{"compound": "RbPb2Cl5", "space_group": "I4/mcm, #140", "system": "pressurized to 3 GPa", "method": "PBEsol", "mean electron effective mass [electron masses]": 0.49}
{"compound": "ordered Sn0.5Si0.5O2", "space_group": "P-3m1, #164", "method": "PBE", "mean electron effective mass [electron masses]": 0.43}
{"compound": "CdPO3", "space_group": "R3, #146", "system": "uniaxial strain ∥ [0001]: +1.2%", "method": "PBE", "mean electron effective mass [electron masses]": 1.54}
{"compound": "Ge4SSe3", "space_group": "P-1", "method": "LDA", "mean electron effective mass [electron masses]": 0.25}
{"compound": "ordered Sn0.2Ge0.8Se0.2Te0.8", "space_group": "R3m, #160", "method": "rVV10", "mean electron effective mass [electron masses]": 0.24}
{"compound": "orthorhombic magnesium germanium nitride", "space_group": "Pna21, #33", "method": "LDA", "mean electron effective mass [electron masses]": 0.26}
{"compound": "GeSi2N4", "space_group": "Pm, #6", "system": "biaxial ε∥ = -1.5%, (010) plane", "method": "PBE", "mean electron effective mass [electron masses]": 0.42}
{"compound": "ordered SrHf0.5Zr0.5O3", "space_group": "I4/m, #87", "method": "LDA+U", "mean electron effective mass [electron masses]": 0.64}
{"compound": "SnSi2O6", "space_group": "C222, #21", "method": "r²SCAN+rVV10", "mean electron effective mass [electron masses]": 0.61}
{"compound": "ordered Ga0.375Al0.625As", "space_group": "P3m1, #156", "method": "r2SCAN", "mean electron effective mass [electron masses]": 0.14}
{"compound": "Al3AsSb2", "space_group": "I-4m2, #119", "method": "LDA", "mean electron effective mass [electron masses]": 0.10}
{"compound": "ZrPtS4", "space_group": "P2/m, #10", "system": "biaxial ε∥ = -1.5%, (100) plane", "method": "PBE+rVV10L", "mean electron effective mass [electron masses]": 0.46}
{"compound": "ordered Sr0.5Ca0.5HfO3", "space_group": "Fm-3m, #225", "method": "rSCAN", "mean electron effective mass [electron masses]": 0.51}
{"compound": "Cd3In2SiO8", "space_group": "Cm, #8", "method": "PBE", "mean electron effective mass [electron masses]": 0.17}
{"compound": "BaAlSiH", "space_group": "P3m1", "system": "+1% biaxial strain in the (0001) plane", "method": "revPBE", "mean electron effective mass [electron masses]": 0.28}
{"compound": "chalcopyrite silver gallium telluride", "method": "GLLB-SC", "mean electron effective mass [electron masses]": 0.06}
{"compound": "ScPb2NbO6", "space_group": "Amm2, #38", "system": "biaxial ε∥ = -4.5%, (100) plane", "method": "r2SCAN", "mean electron effective mass [electron masses]": 1.22}
{"compound": "BiSbAs2O10", "space_group": "P-1", "method": "WC", "mean electron effective mass [electron masses]": 0.73}
{"compound": "CsLiZnF4", "space_group": "P4/mmm, #123", "method": "PBE", "mean electron effective mass [electron masses]": 0.54}
{"compound": "Ga2AlN3", "space_group": "P3m1", "system": "at 6 GPa", "method": "PW91", "mean electron effective mass [electron masses]": 0.25}
{"compound": "ZnInGaTe4", "space_group": "C2, #5", "system": "biaxial ε∥ = -1.5%, (001) plane", "method": "PBEsol", "remark": "doubtful", "mean electron effective mass [electron masses]": 0.40}
{"compound": "half-Heusler HfPtGe", "space_group": "F-43m, #216", "method": "PBEsol", "mean electron effective mass [electron masses]": 0.97}
{"compound": "NaAuBr2", "space_group": "R-3m, #166", "system": "in the unit cell of AgAuBr2", "method": "r2SCAN", "mean electron effective mass [electron masses]": 0.27}
{"compound": "Ba3Ti2SnO9", "space_group": "Cm, #8", "system": "in the unit cell of Pb3Ti2SnO9", "method": "PBE", "remark": "doubtful", "mean electron effective mass [electron masses]": 1.88}
{"compound": "Ti2N2O", "space_group": "Cmc21, #36", "method": "PBE", "mean electron effective mass [electron masses]": 0.95}
{"compound": "ordered Ga0.75Al0.25P0.75As0.25", "space_group": "Cm, #8", "system": "biaxial ε∥ = +1%, (001) plane", "method": "PBE+D3", "mean electron effective mass [electron masses]": 0.11}
{"compound": "cubic KTO", "method": "r2SCAN", "mean electron effective mass [electron masses]": 0.42, "experiment": "electron mass = 0.69 m_e (perovskite)"}
{"compound": "niobium(V) oxychloride", "space_group": "P-421m, #113", "system": "uniaxial strain ∥ [100]: +1.2%", "method": "rev-vdW-DF2", "remark": "doubtful: the differences between the cells may be largely numerical noise or rounding", "mean electron effective mass [electron masses]": 6.71}
{"compound": "ordered Sn0.25Si0.75O2", "space_group": "Cmmm, #65", "system": "in the unit cell of GeSi3O8", "method": "PBEsol", "mean electron effective mass [electron masses]": 0.41}
{"compound": "GeSb2STe3", "system": "two-dimensional structure, uniaxial strain εyy = -3%, y in-plane and ⊥ shortest lattice vector", "method": "r2SCAN", "remark": "doubtful", "mean electron effective mass [electron masses]": 0.27}
{"compound": "SnSe", "system": "sheet, +1% biaxial strain in its plane", "method": "r2SCAN", "remark": "doubtful: it relaxed to a cell whose proportions differ from the given one's by over 8%", "mean electron effective mass [electron masses]": 0.22}
{"compound": "K5LiS6", "space_group": "Amm2, #38", "method": "r2SCAN", "mean electron effective mass [electron masses]": 0.56}